First-principles data

Task: estimate the DFT (r2SCAN) result for a free-standing 0.44 nm diameter [111] nanowire of OsSi (Pm-3m) (6 atoms per repeat, as Os3Si3).
Answer: fraction of bulk bonds broken in the ideal cut (bond cutoff 3.05 Å) 57 % and undercoordinated atom fraction (as cut, before relaxation) 100 %

Task: estimate the DFT (r2SCAN) result for W_{Si} in rhodium silicide (Pnma, #62) (remark: not checked against measurements).
Answer: solution energy of W relative to bulk W and bulk Si 3.66 eV

Q: What does HSE06 on r2SCAN geometries give for an O atom (neighbours Ga at 1.77 Å (which has 3 O), Ga at 1.93 Å (5 O), Ga at 2.08 Å (5 O); 2.64 Å from the defect) at an O vacancy (charge +1; the missing O was bonded to 2 Ga and 1 Zn; nearest metals Ga at 1.7 Å, Ga at 1.7 Å, Zn at 2.1 Å, Zn at 3.6 Å and Zn at 3.8 Å) in amorphous GaZnO_x (Ga/Zn = 2/1) (remark: a learned potential made the glass; this form is never the stable one in HSE06)?
A: The s-projected atomic spin population (PAW sphere) is 0.003 electrons and the on-site p spin magnetisation within the PAW radius is 0.064 electrons.

Task: estimate the DFT (r2SCAN) result for an O atom (bonded to 3 In; to 4 In without the defect; 3.25 Å from the defect) at interstitial H (charge +1; as a hydroxyl; nearest metals In at 2.7 Å, In at 2.7 Å, In at 2.8 Å, Ga at 3.1 Å and In at 3.5 Å) in amorphous InGaO_x (In/Ga = 3/1) (remark: not checked against measurements; a learned potential made the glass; without the cell's charged background, about 0.2 eV higher per unit of positive charge; with the core hole its sign may differ).
Answer: initial-state O 1s core-level binding energy shift relative to the O average in the defect-free film -0.10 eV and O 1s binding energy shift without final-state effects, relative to the same atom in the absence of the defect 0.24 eV

Q: What does binary-encounter-Bethe (BEB) theory on G0W0 levels//ωB97X-D3(BJ) give for gaseous MgH(NMe2) (name: (dimethylamido)hydridomagnesium) (remark: not checked against measurements)?
A: The peak position of the electron-impact ionization cross section is 66 eV.

Task: estimate the ωB97X-D3(BJ) result for the reactant complex of the gas-phase ligand exchange Sc(MeCp)3 + AlCl3 → Sc(MeCp)2Cl + Al(MeCp)Cl2 (singlet).
Answer: Sc-C bond length (bond that breaks during the reaction) 2.49 Å, Mayer bond order of the Sc–C bond broken in the reaction 0.93, Al-Cl bond length (bond that breaks during the reaction) 2.12 Å, Mayer bond order of the Al–Cl bond broken in the reaction 1.11, Sc–Cl distance (bond formed in the reaction) 5.78 Å and MBO of the Sc–Cl bond that forms in the reaction 0.00

Q: What does HISS give for Ga replacing As near the interface between an Al₂O₃ overlayer and cation-terminated In₀.₅Ga₀.₅As(001) (4.7 Å into the In0.5Ga0.5As from interface 2, the lower cation-terminated (001) face of In0.5Ga0.5As against Al2O3, at a site bonded to 2 Ga + 2 In) (remark: one site in one model; one charge is only metastable; the same calculation in HSE06 missed its lab check)?
A: The (-1/-2) charge transition level above the VBM of In₀.₅Ga₀.₅As is 0.88 eV.

Task: estimate the r2SCAN+rVV10 result for one Pt atom adsorbed on the Ir(111) slab with an applied equibiaxial tensile strain of 1.5% (remark: this method missed its lab check on metal adatoms; the program warned about an electronic state).
Answer: Ead, free-atom reference (negative for exothermic adsorption) -5.205 eV